Computed values

According to r2SCAN+rVV10, orthorhombic HfSn$_{2}$O$_{6}$ (Pnnm) has a theoretical band gap of 2.7 eV.
According to r2SCAN+U, Mg4Ni2MnO8 (Pmmn) has a density of 4.52 g/cm³.
According to r2SCAN, orthorhombic CaSeO$_{4}$ (Pbcn) has an energy of formation of -1.6 eV per atom. Experimentally, CaSeO4 (phase not stated) has a formation enthalpy of -1120 kJ/mol.
At the r2SCAN+U level, tetragonal Zn$_{2}$CoF$_{6}$ (P4$_{2}$/mnm) shows a volume of 12 Å³ per atom.
According to HSE06, Hf3Ni4Bi4 (I-42m) has a theoretical least direct gap of 1.16 eV and a theoretical band gap with spin-orbit coupling of 0.57 eV.
At the r2SCAN level, the (110) surface of SrTa2H6 (Fd-3m) (remark: perhaps lowered by a distortion) shows a surface energy of 1.1 J/m².
According to r2SCAN+rVV10, triclinic CuAl$_{2}$SbO$_{6}$ (P$\bar{1}$) has a density of 5.35 g/cm³, an energy above competing phases of 78 meV/atom and a cohesive energy of 5.43 eV/atom.
According to r2SCAN+rVV10, monoclinic Fe$_{3}$Ni$_{3}$Sb$_{4}$ (Cm) has a density of 8.36 g/cm³, an energy above competing phases of 23 meV/atom, a cohesive energy of 4.22 eV/atom and a states at Fermi level of 0.50 per eV per atom.